Task: estimate the r²SCAN+U result for tetragonal Sr2MnHfO6 (space group I4/m).
Answer: average volume per atom 12.3 Å^3/atom